First-principles data

Task: estimate the r2SCAN+rVV10 result for NbRb2Cl6 [I4/mmm, #139].
Answer: hydrostatic pressure coefficient of the energy gap -44.8 meV/GPa, calculated ∂Eg/∂(ln V) 0.84 eV, calculated hydrostatic deformation potential of the lowest direct gap (dE/d ln V) 0.84 eV, relative change in magnetic moment per unit volumetric strain, (dM/M)/(dV/V) 0.08 and hydrostatic bulk modulus 18.7 GPa

Task: estimate the DFT-r2SCAN result for zinc diarsenide [I4_122, #98].
Answer: hydrostatic pressure coefficient of the energy gap 28.5 meV/GPa, calculated ∂Eg/∂(ln V) -1.53 eV, calculated hydrostatic deformation potential of the lowest direct gap (dE/d ln V) -3.42 eV and hydrostatic bulk modulus 53.6 GPa
In the lab, ZnAs2 (P21/c) shows a bulk modulus of 56 GPa.

Task: estimate the r2SCAN+rVV10 result for PdKCsBr4 [Pmmm, #47].
Answer: hydrostatic pressure coefficient of the energy gap -85.1 meV/GPa, calculated ∂Eg/∂(ln V) 1.14 eV, calculated hydrostatic deformation potential of the lowest direct gap (dE/d ln V) 1.14 eV and hydrostatic bulk modulus 13.4 GPa

Q: What does r2SCAN+rVV10 give for C4H10BClN2O [P-1, #2]?
A: The hydrostatic pressure coefficient of the energy gap is -148 meV/GPa, the calculated ∂Eg/∂(ln V) is 1.56 eV, the calculated hydrostatic deformation potential of the lowest direct gap (dE/d ln V) is 2.10 eV and the hydrostatic bulk modulus is 10.6 GPa.

Task: estimate the DFT-r2SCAN result for Ru2BiO6 [P-31m, #162].
Answer: hydrostatic pressure coefficient of the energy gap -3.4 meV/GPa, calculated ∂Eg/∂(ln V) 0.48 eV, calculated hydrostatic deformation potential of the lowest direct gap (dE/d ln V) 1.35 eV, relative change in magnetic moment per unit volumetric strain, (dM/M)/(dV/V) 0.33 and hydrostatic bulk modulus 140 GPa

Task: estimate the DFT-r2SCAN result for nitratine (NaNO3) [R-3c].
Answer: hydrostatic pressure coefficient of the energy gap 20.7 meV/GPa, calculated ∂Eg/∂(ln V) -0.64 eV, calculated hydrostatic deformation potential of the lowest direct gap (dE/d ln V) -0.72 eV and hydrostatic bulk modulus 30.8 GPa
In the lab, it shows a bulk modulus of 25.8 GPa (298 K).

Q: What does r2SCAN+rVV10 give for BaSr4S5 [Immm]?
A: The hydrostatic pressure coefficient of the energy gap is -38.8 meV/GPa, the calculated ∂Eg/∂(ln V) is 2.03 eV, the calculated hydrostatic deformation potential of the lowest direct gap (dE/d ln V) is 2.15 eV and the hydrostatic bulk modulus is 52.4 GPa.

Task: estimate the DFT-r2SCAN result for GeIrSe [P21].
Answer: hydrostatic pressure coefficient of the energy gap 4.4 meV/GPa, calculated ∂Eg/∂(ln V) -0.65 eV, calculated hydrostatic deformation potential of the lowest direct gap (dE/d ln V) -2.31 eV and hydrostatic bulk modulus 147 GPa

Task: estimate the DFT-r2SCAN result for Cs2SrV4O12 [P4/mmm].
Answer: hydrostatic pressure coefficient of the energy gap 10.3 meV/GPa, calculated ∂Eg/∂(ln V) -0.54 eV, calculated hydrostatic deformation potential of the lowest direct gap (dE/d ln V) -0.54 eV and hydrostatic bulk modulus 52.8 GPa

Q: What does DFT-r2SCAN give for NaTCM [P-1, #2]?
A: The hydrostatic pressure coefficient of the energy gap is 103 meV/GPa, the calculated ∂Eg/∂(ln V) is -1.52 eV, the calculated hydrostatic deformation potential of the lowest direct gap (dE/d ln V) is -1.31 eV and the hydrostatic bulk modulus is 14.7 GPa.

Q: What does r2SCAN+rVV10 give for C7H20ClO2PSi2 [P-1, #2]?
A: The hydrostatic pressure coefficient of the energy gap is 271 meV/GPa, the calculated ∂Eg/∂(ln V) is -2.05 eV, the calculated hydrostatic deformation potential of the lowest direct gap (dE/d ln V) is -2.09 eV and the hydrostatic bulk modulus is 7.6 GPa.

Q: What does DFT-r2SCAN give for SnTi2Zn2O7 [Cmcm, #63]?
A: The hydrostatic pressure coefficient of the energy gap is -34.0 meV/GPa, the calculated ∂Eg/∂(ln V) is 1.91 eV and the hydrostatic bulk modulus is 56.2 GPa.

Task: estimate the r2SCAN+rVV10 result for C12H12N2Te2 [P-1, #2].
Answer: hydrostatic pressure coefficient of the energy gap -143 meV/GPa, calculated ∂Eg/∂(ln V) 1.52 eV, calculated hydrostatic deformation potential of the lowest direct gap (dE/d ln V) 1.37 eV and hydrostatic bulk modulus 10.6 GPa

Task: estimate the DFT-r2SCAN result for Ru2CrSi [Fm-3m].
Answer: hydrostatic pressure coefficient of the energy gap 4.5 meV/GPa, calculated ∂Eg/∂(ln V) -1.22 eV, calculated hydrostatic deformation potential of the lowest direct gap (dE/d ln V) -1.22 eV, relative change in magnetic moment per unit volumetric strain, (dM/M)/(dV/V) 0.89 and hydrostatic bulk modulus 272 GPa

Task: estimate the r2SCAN+rVV10 result for SrBaAsI [R3m, #160].
Answer: hydrostatic pressure coefficient of the energy gap -93.1 meV/GPa, calculated ∂Eg/∂(ln V) 2.71 eV, calculated hydrostatic deformation potential of the lowest direct gap (dE/d ln V) 2.66 eV and hydrostatic bulk modulus 29.1 GPa

Q: What does r2SCAN+rVV10 give for SbSe2 [C2/m, #12]?
A: The hydrostatic pressure coefficient of the energy gap is -93.8 meV/GPa, the calculated ∂Eg/∂(ln V) is 2.24 eV, the calculated hydrostatic deformation potential of the lowest direct gap (dE/d ln V) is 2.27 eV and the hydrostatic bulk modulus is 23.9 GPa.